{"compound": "triclinic MoBi7Si8O28", "space_group": "P1, #1", "method": "r2SCAN", "calculated band gap [eV]": 2.03}